RhAu₂Zn₄ in I4/mmm, #139 by PET-OMat-S (machine-learned potential) -> compression modulus 114 GPa
Zr2AgZn6 in P6/mmm by r2SCAN meta-GGA -> E_f -0.21 eV per atom
YAu₂Si₂ in I4/mmm, #139 by r2SCAN meta-GGA -> density of states N(E) averaged over approximately EF ± 0.2 eV 0.224 states/eV per atom, isotropically averaged Drude plasma energy 4.973 eV, intraband plasma energy for polarisation parallel to the basal plane 5.012 eV, ħω_p,c 4.896 eV, direction-averaged ρλ 17.37 10⁻¹⁶ Ω m², resistivity–mean free path product in the basal plane 18.31 10⁻¹⁶ Ω m²
CdTiO₃ in R3c, #161, at the lattice parameters of MgTiO₃ by GW (G0W0 from HSE06) -> calculated VBM–CBM gap 4.52 eV; vs measured: unstrained CdTiO3 (phase not stated): band gap = 2.8 eV